1. GaSe-type Ga2SeTe bilayer in AbbA CbbC stacking with the layers facing each other through their Te planes, each layer Te-Ga-Ga-Se from the interface outward, atomic planes listed from the bottom, A/B/C for anions and a/b/c for cations: LDA (remark: not checked against measurements) E − E(AbbA BaaB) 14.36 meV per unit cell, vertical separation between the closest atomic planes of neighboring layers 3.369 Å, ω_shear (rigid layers) 13.0 cm-1, interlayer breathing mode of rigid layers 21.8 cm-1